* gallium nitride (GaN), As–Sc defect pair (AsN–ScGa), charge +2, spin 1, about Cs symmetry, nucleus: Ga with 4 N at 1.92 to 1.97 Å, 5.01 Å from the atom with the most spin, mean of 2 alike: DD-PBE0 on HSE06 geometries quadrupole coupling eQVzz/h of ⁶⁹Ga 12.3 MHz, net spin on the atom (in its Voronoi cell) 0.006 electrons